Calculated properties

Crystal; System; Method; Remark; Core-level W 4f7/2 binding energy (from the vacuum level of the adsorbate-free surface, calibrated to one measured line) [eV]
F-terminated amorphous Al2O3 (7.2 F nm⁻²); W atom (bonded to 6 C) of intact adsorbed W(CO)6, coverage 0.90 per nm²; PBEsol ΔSCF on r²SCAN+rVV10 geometries; "its lab check passed, but had no case like this; one small patch, and a learned potential made the glass; the surface is metastable, as it has a lower form; its calibration, in a metal, may not carry over; less sure for a transition metal in a compound"; 38.45
hydroxylated w-ZnO(10-10), 3.0 OH_t + 3.0 OH_b + 3.0 H2O per nm²; "W atom (in F5W; bonded to 5 F, and to O of the surface) of the adsorbed product of the step O-H* + WF6 → O-WF5* + HF, coverage 0.75 per nm²"; r²SCAN ΔSCF on r²SCAN+rVV10 geometries; "its lab check passed, but had no case like this; its calibration, in a metal, may not carry over; the product may have lower forms; less sure, as electrons probably drifted into a level that the hole pulls down; functionals disagree widely; less sure for a transition metal in a compound"; 42.14
α-cristobalite SiO2(101) surface with 4.9 single silanol groups per nm²; "W atom (in Cl3H2NW; bonded to N and 3 Cl, and to 2 O of the surface) of the adsorbed product of the step O-WCl4* + NH3 → O-WCl3(NH2)* + HCl (earlier: WCl5 binds at O-H and loses Cl as HCl), coverage 0.61 per nm²"; PBEsol ΔSCF on r²SCAN+rVV10 geometries; "its lab check passed, but had no case like this; its calibration, in a metal, may not carry over; the product may have lower forms; about the mean of a spin-split line; less sure for a transition metal in a compound"; 40.13